r²SCAN predicts that a (2 1 1)-oriented surface of C16 FeZr<sub>2</sub> (Fe termination above Zr) has a vacuum work function of 3.80 eV.
r2SCAN+rVV10 predicts that the (100) surface of C2H4CuN8O2 (space group P-1) (ending in H over 2 N) has a sphere-integrated magnetic moment of the topmost copper atoms of 0.68 μB.
r2SCAN+rVV10 gives a self-trapped hole in BaB2Se4 (space group Cc) a self-trapping energy of 0.06 eV, an E<sub>t</sub> − E<sub>v</sub> of 0.69 eV and a strain energy of the distorted lattice of 0.63 eV.
r2SCAN+rVV10 gives the (01-12) surface of LuNb6Cl18 (space group R-3) (ending in 2 Cl over Cl) a vacuum work function of 5.25 eV.
DD-RSH-CAM predicts that Cu substituting for Ba in tetragonal barium titanate (space group P4mm, no. 99) (remark: By its imaginary polar vibration the perfect crystal would distort at 0 K, and these numbers are for the undistorted form) has an E(0/1+) - E<sub>VBM</sub> of 0.69 eV, an E<sub>CBM</sub> - E(0/1+) of 3.65 eV, an E(1-/0) - E<sub>VBM</sub> of 3.91 eV and an E<sub>CBM</sub> - E(1-/0) of 0.43 eV.
PBE0 gives Si substituting for Ga next to Ge substituting for Ga in monoclinic gallium oxide (remark: at or just beyond a band edge in HSE06) an E(0/2+) - E<sub>VBM</sub> of 4.61 eV and an E<sub>CBM</sub> - E(0/2+) of 0.29 eV.
r2SCAN with HSE06 band edges gives Cr substituting for Al in α-alumina (remark: further charges may be stable) a luminescence band width at 300 K for capture of an electron by the defect with charge +1 of 0.77 eV.
r²SCAN predicts that the (010) surface of Hf2Ga3 (space group Fdd2) (ending in half a plane of Ga over Hf) has an E<sub>surf</sub> of 1.91 J/m^2.
r2SCAN with HSE06 band edges predicts that interstitial O in delafossite CuInO2 (space group R-3m) (in the growth that favours it most) has a formation energy E<sub>f</sub> of the defect with charge +1 for a Fermi level at the top of the valence band of 0.26 eV, a formation energy E<sub>f</sub> of the defect with charge 0 for a Fermi level at the top of the valence band of 0.91 eV and a formation energy E<sub>f</sub> of the defect with charge -1 for a Fermi level at the top of the valence band of 2.86 eV.
r2SCAN with HSE06 band edges gives vanadium substituting for Tc in scheelite-type potassium pertechnetate (space group I4<sub>1</sub>/a, no. 88) a luminescence band width at 300 K for capture of an electron by the defect with charge +1 of 0.73 eV.
RPA+ on r2SCAN's orbitals gives O vacancy (Vac<sub>O</sub>) diffusion in rutile titanium dioxide (2+ charge state) (remark: not checked against measurements) a 2NN hop barrier (d = 2.78 Å) of 1.22 eV.
r²SCAN predicts that a (1 0 0)-oriented surface of CoNb<sub>4</sub>P (space group P4/mcc, no. 124) (Nb termination above Nb and Co) has a vacuum work function of 3.74 eV.
HSE06 predicts that the (010) surface of In4Se3 (space group Pnnm) (ending in InSe over In and Se, from the bulk band edges) has a valence band maximum below the vacuum level of 4.84 eV.
r²SCAN predicts that the (010) surface of Y2As4O9 (space group P-1) (ending in O over Y) has a change in distance of the outermost O atoms from the slab midplane on relaxation of -0.23 Å.
HSE06 gives a random substitutional alloy of BAs<sub>0.036</sub>N<sub>0.964</sub> (space group P6<sub>3</sub>/mmc, no. 194) (remark: The cell didn't keep the structure that is given, since its atoms moved up to 1.1 Å from their sites and the atoms of one kind of site moved 0.17 Å together, so its values are those of a distorted form) a calculated E<sub>gap</sub> of 4.65 eV.
r2SCAN+rVV10 with HSE06 band edges predicts that P substituting for Se in Rb<sub>2</sub>Se<sub>2</sub> (space group P-62m, no. 189) (crystallographic site 2e, x/a = 0, y/b = 0, z/c = 0.3) has a PL band width W(300 K) for hole capture by the -1 state of 0.40 eV.
r2SCAN+rVV10 gives a dilute Hf solute in TlEuS2 (space group R-3m) (remark: it replaces Eu) a heat of solution ΔH<sub>sol</sub> at the solubility limit of -0.45 eV and a solute misfit volume of -8.7 Å³ per solute atom.
r2SCAN+U+rVV10 predicts that FeIBr<sub>5</sub> (space group C2/c, no. 15) has a volume of 34.0 Å³ per atom.
r2SCAN with HSE06 band edges gives Co substituting for Mg in Mg<sub>2</sub>OSe (space group Pmmn, no. 59) (2a site at (0.25, 0.25, 0.17)) a PL band width W(300 K) for hole capture by the -1 state of 0.40 eV.
r2SCAN with HSE06 band edges gives a native Se interstitial in BeZn<sub>3</sub>Se<sub>4</sub> (space group I-42m, no. 121) a no-phonon line energy for electron trapping by the defect in charge state +1 of 2.52 eV, a relaxation energy for electron capture in charge state +1 of 0.26 eV, a mean phonon energy of the q → q − 1 electron-capture transition with q = +1 of 35 meV, a Huang–Rhys factor S (lower bound, electron capture, q = +1) of 7.5, a classical energy barrier to non-radiative electron capture by the defect in charge state +1 of 4.87 eV and a PL peak position for radiative electron capture by the +1 charge state of 2.26 eV.
r²SCAN predicts that a (1 0 0)-oriented surface of In<sub>5</sub>CoLa (space group P4/mmm, no. 123) (LaCoIn<sub>2</sub> termination above 3 In and, on the other side, 3 In termination above LaCoIn<sub>2</sub>) has a mean surface energy γ of 0.86 J/m^2 and an isotropic part of the mean tensile surface stress of 1.0 N/m.
r²SCAN gives a (1 0 0)-oriented surface of tetragonal lanthanum vanadate (O termination above LaVO<sub>2</sub>, from the bulk band edges) a valence band maximum below the vacuum level of 7.60 eV.
HSE06 predicts that Li substituting for Al next to B substituting for Al in wurtzite aluminum nitride (space group P6<sub>3</sub>mc, no. 186) (remark: shallow levels aren't counted) has a min. stable charge state of -2 e.
r²SCAN gives a random substitutional alloy of In<sub>0.9</sub>Sc<sub>0.1</sub>NbO<sub>4</sub> (space group P2/c, no. 13) a heat of formation of -2.59 eV/atom.